Computed values

compound  symmetry  theory  optical reflectivity R at 450 nm [%]  optical reflectivity R at 550 nm [%]  optical reflectivity R at 633 nm [%]  optical reflectivity R at 650 nm [%]
SrIrPd2Al4  R-3m  r²SCAN  36  55  59  60
MgCuAu3  C2/c  r²SCAN  57  68  83  84
Sr2ZnAl7  P-4m2  r²SCAN  64  60  59  59
LaAu11Al  C2/m  r²SCAN  49  65  68  68